Crystal  Case  Theory  Remark  Quadrupole coupling C_Q of ¹¹⁵In [MHz]
amorphous InGaZnO4 quenched at 270 K/ps  In atom (bonded to 5 O; to 4 O without the defect; 2.86 Å from the defect) at interstitial H (charge -1; as a hydroxyl; nearest metals Ga at 2.3 Å, Ga at 2.6 Å, In at 2.9 Å, Ga at 2.9 Å and Zn at 3.0 Å)  HSE06 on r²SCAN geometries  such values missed their lab check, which had only other elements; a learned potential made the glass; metals trap two of the electrons, and in HSE06 such forms are almost never as stable as charge +1; includes a lasting rearrangement of the glass  204